Simulation summary

PBE0-D3(BJ)//ωB97X-D3(BJ) gives the gas-phase reaction Si(CH3)3(NHSi(CH3)3) + Si(OH)(CH3)(OSiH3)2 → Si(CH3)(OSiH3)2(OSi(CH3)3) + Si(CH3)3(NH2) (second reactant: a molecular model of a silanol beside a methyl; surface modeled: a low-k organosilicate) (remark: not checked against measurements) a ΔH_rxn at 298 K of -58.8 kJ/mol.

PBE0-D3(BJ) gives the gas-phase reaction ZnCl2 + H2S → ZnCl(SH) + HCl (remark: not checked against measurements) an enthalpy of reaction at 298 K of 28.0 kJ/mol and a reaction entropy at a temperature of 298 K and a pressure of 1 bar of 11 J/(mol K).